First-principles data

Formula & Space group & Method & Result \\
\hline
Y2HfCo & Pnma & r²SCAN & bare Drude plasma energy 2.12 eV; smallest eigenvalue of the unscreened plasma frequency tensor 1.82 eV; energy of the lowest plasmon mode 13.68 eV; −ε$_1$/ε$_2$ at 633 nm 0.01; solar absorptance of an opaque sample 44 %; daylight transmittance of a 10 nm film 24 % \\
antiperovskite Pr3InN & Pm-3m & r²SCAN+rVV10 & electronic density of states at the Fermi level N(E$_F$) 0.35 per eV per atom \\
Fe$_3$(P$_2$O$_7$)$_2$ & P2$_1$/c & HSE & theoretical E$_g$ (direct) 1.51 eV \\
SrY2PtO5 & P4/mbm & r²SCAN & theoretical direct gap E$_g$,dir with spin-orbit coupling included 3.16 eV \\